Computed values

At the DFT (r2SCAN) level, an O atom (bonded to 2 In and 2 Zn; 3.86 Å from the defect) at an O vacancy holding one H (charge -1; as H on metal; the missing O was bonded to 1 In, 1 Ga and 1 Zn; nearest metals Ga at 1.6 Å, In at 2.2 Å, Zn at 2.9 Å, In at 3.3 Å and In at 3.5 Å) in amorphous 5:1:6 indium-gallium-zinc oxide (remark: not checked against measurements; a learned potential made the glass; it may ionize in a larger cell; metals trap two of the electrons, and in HSE06 such forms are almost never as stable as charge +1; without the cell's charged background, about 0.2 eV higher per unit of positive charge; with the core hole its sign may differ) shows an O 1s binding energy shift without final-state effects, relative to the O average in the defect-free film of -0.23 eV and a ΔEB(O 1s, initial state) with respect to the same site in the defect-free cell of -0.05 eV.

According to LAK on r²SCAN geometries, an O atom (bonded to 1 In, 1 Ga and 1 Zn; 3.15 Å from the defect) at interstitial H (charge -1; as H on metal; nearest metals Zn at 1.7 Å, Ga at 1.8 Å, Ga at 3.0 Å, Zn at 3.3 Å and Ga at 3.3 Å) in a-InGaZnO4 cooled at a rate of 3 × 10¹² K/s (remark: such values missed their lab check; a learned potential made the glass; usually not the lowest form at this charge; includes a lasting rearrangement of the glass) has a C_Q(¹⁷O) of 4.80 MHz.

According to optB88-vdW//rev-vdW-DF2, the dissociation step cyclo[C(CH2CH3)(SiH3)CHCHCHCH]_ads → CpEt_ads + SiH3_ads on the NiSi2(111) slab terminated by Si (remark: the same calculation in rev-vdW-DF2 missed its lab check) has an Ea from the adsorbed reactant of 0.84 eV and an apparent activation energy relative to the gas-phase reactant of -0.13 eV.

At the rev-vdW-DF2 level, IrF6(ad) + SiI3(ad) → IrF5(ad) + SiFI3(ad) on IrSi(011) (Si termination, b < a < c) (remark: this method missed its lab check; only an estimate, as no saddle converged) shows a reaction barrier referenced to the separately adsorbed reactants of 3.48 eV.

At the DFT (r2SCAN) level, O-vacancy defect in a-In-Ga-Zn-O of metal composition In:Ga:Zn = 1:3:6 (atomic) (sample #7, 154 atoms) (remark: a learned potential made the glass; not checked against measurements; the RPA puts such levels lower in energy) shows an E_CBM − ε(+2/0), each charge state in its own ground-state site of -0.06 eV.

At the rev-vdW-DF2//r²SCAN+rVV10 level, the reaction N-H* + Zr(NMe2)4 → N-Zr(NMe2)3* + HNMe2 (first ligand exchange) on Si(100)-2×1 slab with one NH2 on every dimer atom on one side of the row and one H on every dimer atom on the other (A_cell = 1.18 nm²) (remark: not checked against measurements) shows an adsorption energy prior to reaction (negative values indicate binding) of -0.93 eV, a reaction energy from separated reactants to separated products of -0.53 eV, a net energy change from isolated reactants to isolated products at the most favorable site examined of -0.73 eV, an energy of reaction with all products still adsorbed, relative to the isolated reactants of -1.14 eV and a ΔE_des (gaseous product) of 0.61 eV.

At the harmonic transition-state theory on r²SCAN+rVV10//rev-vdW-DF2 level, the elementary step Ta(C2H5)(CH3)3Cl(ads) + H(ads) → Ta(CH3)3Cl(ads) + C2H6(ads) on the Al-terminated (110) surface of Al3Ta (remark: the same calculation in rev-vdW-DF2 missed its lab check on barriers; only an estimate, as no saddle converged) shows a lg(k_rev/s⁻¹) at 300 °C, site-normalised, unit coverages of -7.1.

At the hybrid DFT (HSE06) level, α-ThSi2-type lanthanum disilicide (crystal structure from r2SCAN) shows a ρλ along the a axis at constant λ of 13.8 ×10⁻¹⁶ Ω m², a ρλ along the c axis at constant λ of 17.0 ×10⁻¹⁶ Ω m² and a ρ×λ figure of merit (constant mean free path, from the isotropic average of the conductivity tensor) of 14.7 ×10⁻¹⁶ Ω m².